{"formula": "amorphous SiO₂ surface with 4.1 OH groups per nm²", "case": "band of the O-H stretch of hydrogen-bonded OH bonded to Mo and Si (one mode per cell) at the reacting site before the step O-H* + O-MoOCl3* → (O)2MoOCl2* + HCl (earlier: MoOCl4 binds at O-H and loses Cl as HCl), simulation cell of 1.5 nm²", "xc": "r2SCAN+rVV10", "remark": "such values missed their lab check in r2SCAN+rVV10; one small patch, and a learned potential made the glass", "band position (harmonic approximation) [cm-1]": 3478, "harmonic frequency with H replaced by D [cm-1]": 2533}
{"formula": "bare Ru(0001) surface", "case": "band of the bend of CH bonded to two C and Ru (mixed with the C-C stretch of CH3 bonded to C; the 2nd highest in wavenumber of 4 such; 2 modes per cell) at the reacting site after the step Cu(acac)2 → Cu(acac)* + acac*, simulation cell of 1.0 nm²", "xc": "r2SCAN+rVV10", "remark": "such values missed their lab check in r2SCAN+rVV10; the product may have lower forms", "intensity-weighted mean harmonic frequency [cm-1]": 1159}
{"formula": "bare Mo(110) surface", "case": "band of the symmetric Mo-C stretch of C bonded to three Mo, O and W (mixed with the skeletal bend at C bonded to three Mo, O and W; the higher in wavenumber of 2 such; one mode per cell) at the reacting site after the step W(CO)6 → W(CO)5* + CO*, simulation cell of 1.1 nm²", "xc": "DFT (PBEsol)", "remark": "such values missed their lab check in r2SCAN+rVV10; the product may have lower forms", "band position (harmonic approximation) [cm-1]": 540}
{"formula": "gallium(III) nitride", "case": "magnesium–silicon defect pair (Mg_Ga–Si_Ga), charge 0, C1 symmetry, local vibrational mode: the 2nd highest of 9, mainly a stretch of N-Si", "xc": "RPBE at r2SCAN's lattice", "remark": "may lie within the host's longitudinal optical band", "harmonic wavenumber ν̃ [cm-1]": 769}
{"formula": "monoclinic HfO2", "sg": "P21/c", "case": "Si on Hf's site next to W on Hf's site, charge 0, C1 symmetry, local vibrational mode: the highest of 2, mainly a stretch of O-Si", "xc": "DFT (r2SCAN)", "remark": "its lab check passed, but had no case like this", "harmonic wavenumber ν̃ [cm-1]": 938, "ω_harm (defect ²⁸Si → ³⁰Si) [cm-1]": 933, "ω_harm (¹⁶O→¹⁸O, one O at 1.65 Å from defect Si) [cm-1]": 899}
{"formula": "molybdenite (molybdenum disulphide)", "sg": "P6₃/mmc", "case": "niobium–oxygen defect pair (Nb_Mo–O_S), 2H polytype, at the measured lattice, charge -1, Cs symmetry, local vibrational mode: the 4th highest of 4, mostly of atoms other than the defect's O, in a phonon gap", "xc": "DFT (r2SCAN)", "remark": "its lab check passed, but had no case like this", "harmonic wavenumber ν̃ [cm-1]": 253}
{"formula": "otherwise H-terminated Si(110)", "case": "gain peak (mostly the Ge-H stretch of GeH bonded to Ge and two Si) in the infrared difference spectrum (after less before, reacting groups only, field normal to the surface, 20 cm-1 line width) of the step PH3(g) → PH2* + H* (at two bonded surface atoms (bare Ge and bare Ge)), simulation cell of 1.3 nm²", "xc": "r2SCAN+rVV10", "remark": "the product may have lower forms", "band position (harmonic approximation) [cm-1]": 2062}
{"formula": "bare Ir(111) surface", "case": "band of the Ta-Cl stretch of Cl bonded to Ta (one mode per cell) at the reacting site after the step TaCl5 → TaCl4* + Cl*, simulation cell of 1.0 nm²", "xc": "rev-vdW-DF2", "remark": "such values missed their lab check in r2SCAN+rVV10; the product may have lower forms", "band position (harmonic approximation) [cm-1]": 367}
{"formula": "hydroxylated α-Al₂O₃(0001) with a bridging OH density of 15.3 nm⁻²", "case": "band of the symmetric Si-C stretch of CH3 bonded to Si (one mode per cell) at the reacting site after the step O-H* + SiMe2(NMe2)2 → O-SiMe2(NMe2)* + HNMe2, simulation cell of 1.4 nm²", "xc": "rev-vdW-DF2", "remark": "such values missed their lab check in r2SCAN+rVV10; the product may have lower forms", "band position (harmonic approximation) [cm-1]": 663}
{"formula": "zinc-blende ZnS", "case": "aluminum–sodium defect pair (Al_Zn–Na_Zn), charge 0, Cs symmetry, local vibrational mode: the 2nd highest of 5 found about its light atoms, mainly a stretch of S-Al", "xc": "DFT (r2SCAN)", "remark": "the defect has a further local mode, which wasn't calculated", "harmonic wavenumber ν̃ [cm-1]": 435, "harmonic wavenumber for a supercell of 64 lattice sites with single-k-point sampling [cm-1]": 435, "harmonic vibrational wavenumber after ³²S → ³⁴S substitution of one S atom 2.27 Å from the Al of the defect [cm-1]": 431}
{"formula": "3C-SiC", "sg": "F-43m", "case": "interstitial N, 3C polytype, charge -1, C1 symmetry, local vibrational mode: the 2nd highest of 2, mostly of atoms other than the defect's N", "xc": "RPBE at r2SCAN's lattice", "remark": "may lie within the host's longitudinal optical band", "harmonic wavenumber ν̃ [cm-1]": 970}
{"formula": "gallium(III) phosphide", "case": "vacancy–hydrogen defect pair (v_P–Hᵢ), charge 0, C2v symmetry, local vibrational mode: the 2nd highest of 3, a bend or wag of H across its bonds to Ga and Ga", "xc": "DFT (r2SCAN)", "remark": "the cell may be too small; may depend on the cell's size and k-points", "harmonic wavenumber ν̃ [cm-1]": 769, "ω_harm (defect H → D) [cm-1]": 547}
{"formula": "β-Si₃N₄(0001) functionalized with NH₂ at 6.0/nm² and NH at 6.0/nm²", "case": "band of the free N-H stretch of hydrogen-bonded NH2 bonded to Hf and Si (one mode per cell) at the reacting site before the step N-HfCl(NH2)2* + NH3 → N-Hf(NH2)3* + HCl (earlier: HfCl4 binds at N-H and loses Cl as HCl, then NH3 replaces the grafted group's Cl with NH2, releasing HCl (twice)), simulation cell of 1.5 nm²", "xc": "r2SCAN+rVV10", "remark": "such values missed their lab check in r2SCAN+rVV10", "band position (harmonic approximation) [cm-1]": 3461, "harmonic frequency with H replaced by D [cm-1]": 2531}
{"formula": "rutile germania", "case": "arsenic–hydrogen defect pair (As_Ge–Hᵢ), charge 0, C1 symmetry, local vibrational mode: the 2nd highest of 2, a bend or wag of H across its bond to O", "xc": "DFT (r2SCAN)", "harmonic wavenumber ν̃ [cm-1]": 1316, "ω_harm (defect H → D) [cm-1]": 962, "ω_harm (¹⁶O→¹⁸O, one O at 0.98 Å from defect H) [cm-1]": 1314}
{"formula": "c-indium(III) oxide", "case": "lithium atom occupying an indium lattice site, charge 0, C2 symmetry, local vibrational mode: the highest of 3, mainly a stretch of O-O", "xc": "DFT (r2SCAN)", "remark": "its lab check passed, but had no case like this", "harmonic wavenumber ν̃ [cm-1]": 809, "harmonic wavenumber for a supercell of 80 lattice sites with single-k-point sampling [cm-1]": 807, "harmonic frequency ω with the defect oxygen atom labeled as ¹⁸O instead of ¹⁶O [cm-1]": 786, "harmonic LVM frequency (¹⁸O instead of ¹⁶O on one atom 1.51 Å away from the defect oxygen) [cm-1]": 786}
{"formula": "2H-tungsten diselenide", "case": "oxygen–vacancy defect pair (O_Se–v_W), 2H polytype, at the measured lattice, charge -3, Cs symmetry, local vibrational mode: the 2nd highest of 4, an asymmetric W-O-W stretch", "xc": "DFT (PBEsol)", "harmonic wavenumber ν̃ [cm-1]": 478}
{"formula": "bare amorphous InGaZnO₄", "case": "band of the antisymmetric deformation of CH3 bonded to Ga (mixed with the antisymmetric deformation of CH3 bonded to Al; 2 modes per cell) at the reacting site before the step AlMe2* → AlMe* + Me* (earlier: AlMe3 monomer dissociates at its bond to Me), simulation cell of 1.2 nm²", "xc": "rev-vdW-DF2", "remark": "such values missed their lab check in r2SCAN+rVV10; one small patch, and a learned potential made the glass", "intensity-weighted mean harmonic frequency [cm-1]": 1400}
{"formula": "bare Co(0001) surface", "case": "band of the bend of NH bonded to C and two Co (the 3rd highest in wavenumber of 3 such; one mode per cell) at the reacting site after the step aniline → NHPh* + H* (aniline dissociates at a bond to H), simulation cell of 0.8 nm²", "xc": "r2SCAN+rVV10", "remark": "such values missed their lab check in r2SCAN+rVV10; the product may have lower forms", "band position (harmonic approximation) [cm-1]": 684}
{"formula": "hydroxyl-terminated hexagonal La₂O₃(0001) with a surface OH density of 10.0 nm⁻²", "case": "band of the umbrella of CH3 bonded to Si (3 modes per cell) at the reacting site after the step O-H* + SiMe3(NMe2) → O-SiMe3* + HNMe2, simulation cell of 1.2 nm²", "xc": "DFT (PBEsol)", "remark": "such values missed their lab check in r2SCAN+rVV10; one of several forms of this termination; the product may have lower forms", "intensity-weighted mean harmonic frequency [cm-1]": 1203}
{"formula": "cubic yttria", "sg": "Ia3̄", "case": "zirconium–hydrogen defect pair (Zr_Y–Hᵢ), charge 0, C1 symmetry, local vibrational mode: the 2nd highest of 3", "xc": "PBEsol at r2SCAN's lattice", "harmonic wavenumber ν̃ [cm-1]": 1058}